Compound	Space group	Case	Method	Remark	Work function [eV]
Y2CuAl3	P3m1, #156	(11-20) surface plane, t_film = 8.9 Å	HISS	-	4.0
NbSiSb	P4/nmm, #129	(101) surface plane, t_film = 13.3 Å	r2SCAN meta-GGA	-	4.8
ScPtGe	Pnma, #62	(001) surface plane, t_film = 14.8 Å	r2SCAN meta-GGA	-	3.5
Cu2P	Fm-3m, #225	(111) surface plane, t_film = 15.6 Å	r2SCAN+D3(BJ)	-	4.9
V3W	Cmcm	(001) surface, 4.3 Å film	DFT (PBEsol)	-	4.8
ScZr2P	Cmcm, #63	(010) surface plane, t_film = 10.4 Å	r2SCAN+SOC	-	3.8
Zr4NbC4	-	(001) surface slab, ~9 Å thick, indexed on the ordered crystal's axes	r2SCAN meta-GGA	-	3.4
Mn2Fe3Co2	-	(110) surface slab, thickness: approx. 11 Å, indexing: ordered cell, substitution: Pd for outermost Co	r2SCAN meta-GGA	doubtful	4.4
Ta2NbCo9	R-3m, #166	(0001) surface plane, t_film = 12.3 Å	DFT (PBEsol)	-	5.0
SrPd2P4	-	(100) surface slab, thickness: approx. 10 Å, indexing: ordered cell, substitution: As for outermost P	DFT (PBEsol)	doubtful	4.3
LiCo6Ge6	P6/mmm, #191	(10-11) surface plane, t_film = 11.2 Å	SOGGA	-	4.9
IrPtGe4	-	(110) surface slab, approximately 8 Å thick	DFT (PBEsol)	-	4.8
BaIrGe	P4/nmm, #129	(100) surface plane, t_film = 6.3 Å	DFT (PBEsol)	-	2.5
TiVO4	-	(010) surface slab, film thickness ca. 8 Å, Miller indices {100} in the underlying tetragonal lattice, S substitution at the outermost O positions	DFT (PBEsol)	-	4.9
Sc2RuCo	Fm-3m, #225	(110) surface plane, t_film = 8.8 Å	r2SCAN meta-GGA	-	4.0
HfCoAl	P-62m, #189	(10-10) surface plane, t_film = 11.8 Å	r2SCAN+rVV10	-	4.2
CoPtCu2	P4mm, #99	(110) surface plane, t_film = 5.6 Å	HSE06 hybrid DFT	-	4.8
Ta3C2	R-3c, #167	(0001) surface plane, t_film = 9.9 Å	DFT-LDA	-	5.2
TiNb	I4/mmm	(110) surface, 14.7 Å film	vdW-DF2	-	3.9
AlTiSiN	P63mc	(11-20) surface, 7.1 Å film	SOGGA	doubtful: a label or description may not fit the structure that was computed	3.5
ZrTi3Te8	-	sheet	r2SCAN meta-GGA	-	5.0
SrPt2CuSi2	P-3m1	(10-10) surface, 7.2 Å film	HSE06 hybrid DFT	-	4.3
PdCu2	I4/mmm, #139	(001) surface plane, t_film = 8.9 Å	TM	-	4.5
NbMoSi	P-62m	(10-10) surface, 17.9 Å film	r2SCAN meta-GGA	-	4.3